Calculated properties

At the r²SCAN+rVV10 level, ordered K0.5Na0.5AlSe2 (space group I422, no. 97) shows a net magnetic moment of 0.0 μB per atom.

At the HSE06 level, LiGaSi2O6 (space group C2/c, no. 15) shows a net magnetic moment of 0.0 μB per atom.

According to r2SCAN, Sr2Rh4IrB4 (space group Fmmm, no. 69) has a net magnetic moment of 0.0 μB per atom.

At the r2SCAN level, ScTiAl2 (space group I4/mmm) shows a net magnetic moment of 0.4 μB per atom.

According to r2SCAN, ThCuSbO (space group P4/nmm) has a net magnetic moment of 0.0 μB per atom.

At the r²SCAN+rVV10 level, BaSn2Bi2Sb2 (space group R-3m) shows a net magnetic moment of 0.0 μB per atom.

At the r2SCAN level, NaBa2Au3 (space group Cmmm, no. 65) shows a net magnetic moment of 0.0 μB per atom.

According to r2SCAN, TaP (space group P-6m2, no. 187) has a net magnetic moment of 0.0 μB per atom.